Simulation summary

orthorhombic Sn$_{2}$HfTiO$_{6}$ (space group Amm2); PBEsol; direction-averaged hole mass m$_{h}$ (harmonic mean) 0.478 m_e
tetragonal Sr$_{2}$HfSnO$_{6}$ (space group I4/m), at 6 GPa; PBE (remark: doubtful); direction-averaged hole mass m$_{h}$ (harmonic mean) 2.166 m_e
rhombohedral BaPbOS (space group R3m), +2% [0001] uniaxial strain, lateral dimensions fixed; PBE (remark: doubtful); direction-averaged hole mass m$_{h}$ (harmonic mean) 0.714 m_e
Cd3ZnS3Se (space group Pm), +2.25% uniaxial strain along [010]; PBEsol; direction-averaged hole mass m$_{h}$ (harmonic mean) 0.318 m_e; strain energy 1.867 meV per atom; σ$_{uniaxial}$ (tensile > 0) 1.185 GPa
rhombohedral AsPSeTe$_{2}$ (space group R3m); LDA; direction-averaged hole mass m$_{h}$ (harmonic mean) 0.180 m_e; G$_{Hill}$ 28.10 GPa; Hill Young's modulus E$_{H}$ 69.64 GPa; elastic constant C$_{11}$ 120.7 GPa; elastic constant C$_{12}$ 26.76 GPa
monoclinic InGa$_{2}$AlO$_{6}$ (space group Cm), ε$_{biax}$ = +2% in the (010) plane; PBE (remark: doubtful); direction-averaged hole mass m$_{h}$ (harmonic mean) 4.687 m_e
orthorhombic lead sesquioxide (Pb$_{2}$O$_{3}$) (space group Cmcm), uniaxially strained by -1% along [100]; PBEsol; direction-averaged hole mass m$_{h}$ (harmonic mean) 1.267 m_e; strain energy 1.032 meV per atom; σ$_{uniaxial}$ (tensile > 0) -1.983 GPa
CaSn2ZnO4 (space group P4mm); r2SCAN; direction-averaged hole mass m$_{h}$ (harmonic mean) 0.938 m_e